First-principles data

r2SCAN+D4 predicts that CsRbSr2Sb2 (P4mm) has a harmonic mean of the directional hole effective masses of 0.849 m₀ and an excess enthalpy over a mechanical mixture of P4/nmm RbSrSb and P4/nmm CsSrSb of 2.474 meV atom⁻¹. DFT (PBEsol) predicts that Bi2AuRb2Cs3 (R-3m, rhombohedral) has a harmonic mean of the directional hole effective masses of 0.857 m₀, a Voigt–Reuss–Hill shear modulus of 6.17 GPa, an E_Hill of 16.10 GPa, an elastic stiffness c11 of 26.27 GPa and an elastic stiffness c12 of 10.94 GPa. hybrid DFT (HSE06) gives PbLi2S2Se (Cmc2_1, orthorhombic) a harmonic mean of the directional hole effective masses of 0.751 m₀. r2SCAN+D3(BJ) predicts that an atomically thin sheet of HgTeCl (P-1, triclinic) (thickness of 3 layers) has a harmonic mean of the directional hole effective masses of 0.268 m₀. vdW-DF3-opt1 predicts that BiBaSbB2O7 (R3, rhombohedral) has a harmonic mean of the directional hole effective masses of 1.258 m₀. BEEF-vdW gives SnZnNa2SSe3 (Cm, monoclinic) (remark: doubtful) a harmonic mean of the directional hole effective masses of 0.954 m₀. vdW-DF gives CdPb4Te5 (C2/m, monoclinic) a harmonic mean of the directional hole effective masses of 0.209 m₀. DFT (PBEsol) gives Li3PTe4 (Pmn2_1, orthorhombic) (remark: doubtful) a harmonic mean of the directional hole effective masses of 1.294 m₀. DFT (r2SCAN) predicts that ZrSr6O8 (Fm-3m, cubic) (remark: doubtful) has a harmonic mean of the directional hole effective masses of 1.353 m₀. DFT (LDA) gives a sheet of SnO2 (P-3m1) (1 layer) (remark: doubtful) a harmonic mean of the directional hole effective masses of 3.319 m₀. DFT (PBEsol) predicts that BaGeP2 (I-42d, tetragonal) has a harmonic mean of the directional hole effective masses of 0.342 m₀, a Voigt–Reuss–Hill shear modulus of 23.63 GPa, an E_Hill of 61.37 GPa, an elastic stiffness c11 of 110.7 GPa and an elastic stiffness c12 of 55.47 GPa. LAK predicts that Mg3HfTi2N6 (C2/m) has a harmonic mean of the directional hole effective masses of 0.459 m₀. r2SCAN+D3(BJ)-ATM+SOC predicts that berndtite (SnS2) (P-3m1, trigonal) has a harmonic mean of the directional hole effective masses of 1.324 m₀. DFT (LDA) predicts that an atomically thin sheet of Ga3TeSeS (Cm, monoclinic) (thickness of 2 layers) has a harmonic mean of the directional hole effective masses of 0.211 m₀. DFT (r2SCAN) predicts that CdNa2GeO4 (I-4, tetragonal) has a harmonic mean of the directional hole effective masses of 2.926 m₀, a Voigt–Reuss–Hill shear modulus of 21.37 GPa, an E_Hill of 58.22 GPa, an elastic stiffness c11 of 103.3 GPa and an elastic stiffness c12 of 51.84 GPa. LAK gives RbNa2AsCl6 (R-3) (remark: doubtful) a harmonic mean of the directional hole effective masses of 6.632 m₀. DFT (r2SCAN) predicts that PbCsCl2Br (P4/mbm, tetragonal) has a harmonic mean of the directional hole effective masses of 0.272 m₀. HISS predicts that NbTlOF4 (C2, monoclinic) (remark: doubtful) has a harmonic mean of the directional hole effective masses of 1.615 m₀. DFT (PBEsol) gives Cd4As3P5 (P1, triclinic) a harmonic mean of the directional hole effective masses of 0.590 m₀ and an excess enthalpy over a mechanical mixture of Pna21 CdP2 and Pna21 CdAs2 of 20.65 meV atom⁻¹. DFT (r2SCAN) predicts that BiNbO4 (I41/a) has a harmonic mean of the directional hole effective masses of 1.263 m₀. DFT (PBEsol) gives orthorhombic NbKO3 (remark: doubtful) a harmonic mean of the directional hole effective masses of 1.590 m₀. DFT (LDA) predicts that PbCa7O4Po4 (I-42m, tetragonal) has a harmonic mean of the directional hole effective masses of 0.377 m₀. DFT (r2SCAN) gives Mg2CaBaP2H2 (Imma, orthorhombic) a harmonic mean of the directional hole effective masses of 1.024 m₀ and an excess enthalpy over a mechanical mixture of P4/nmm BaMgPH and P4/nmm CaMgPH of 12.81 meV atom⁻¹. DFT (r2SCAN) predicts that PbSr4S5 (I4/m, tetragonal) has a harmonic mean of the directional hole effective masses of 0.460 m₀. MGGAC predicts that U2S3OCl4 (R3m, rhombohedral) has a harmonic mean of the directional hole effective masses of 4.705 m₀. DFT (PBEsol) predicts that Cu3BiY2O6 (C2/m, monoclinic) (remark: doubtful) has a harmonic mean of the directional hole effective masses of 1.775 m₀. DFT (r2SCAN) predicts that GaAl2In2Sc2N7 (Cm, monoclinic) has a harmonic mean of the directional hole effective masses of 0.978 m₀. DFT (PBEsol) predicts that Al2La2SiGeO10 (C2, monoclinic) (remark: doubtful) has a harmonic mean of the directional hole effective masses of 3.032 m₀. optPBE-vdW gives CdRbSbBr3Cl3 (P1, triclinic) (remark: doubtful: it relaxed to a cell whose proportions differ from the given one's by over 8%) a harmonic mean of the directional hole effective masses of 2.384 m₀ and an excess enthalpy over a mechanical mixture of P312 RbCdSbCl6 and P312 RbCdSbBr6 of -2.132 meV atom⁻¹. DFT (r2SCAN) predicts that AgYSe2 (P-3m1, trigonal) has a harmonic mean of the directional hole effective masses of 0.350 m₀. DFT (PBEsol) predicts that NbNO (C2/m) has a harmonic mean of the directional hole effective masses of 1.793 m₀. DFT (PBEsol) predicts that Bi3Ac2Li4Rb2Sb (Cm, monoclinic) has a harmonic mean of the directional hole effective masses of 0.206 m₀, a Voigt–Reuss–Hill shear modulus of 18.12 GPa, an E_Hill of 43.11 GPa, a largest normal-mode wavenumber at the simulation cell's Brillouin-zone center of 343.7 cm-1, an excess enthalpy over a mechanical mixture of P-3m1 RbLi2AcBi2 and P-3m1 RbLi2AcSb2 of 0.720 meV atom⁻¹ and a Poisson's ratio (Voigt–Reuss–Hill average) of 0.189.